Computed values

Compound & Space group & Method & Colour CIELAB (L*) & Colour CIELAB (a*) & Colour CIELAB (b*) & Colour CIELAB (C*) \\
\hline
MgPt4Zn2Ge & P4/mmm & r2SCAN & 76 & 4 & 2 & 4 \\
rhombohedral Fe$_5$Co$_3$ & R-3m & r2SCAN & 78 & 0.00 & 2 & 2 \\
monoclinic Sr$_3$Rh$_2$Ga$_4$ & C2/m & r2SCAN & 79 & 0.00 & 6 & 6 \\
Sc4IrZnGa2 & R-3m & r2SCAN & 75 & -1 & 2 & 2 \\
hexagonal In$_3$Sb & P6$_3$/mmc & r2SCAN+rVV10 & 93 & 0.00 & -1 & 1 \\
tetragonal Ti$_8$AlC$_4$ & I4/m & r2SCAN & 73 & -1 & 3 & 3 \\
orthorhombic Au$_5$In$_3$ & Cmmm & r2SCAN & 91 & 0.00 & 2 & 2 \\
trigonal Ba$_2$Zn$_6$In & P-3m1 & r2SCAN & 84 & 4 & 0.00 & 4 \\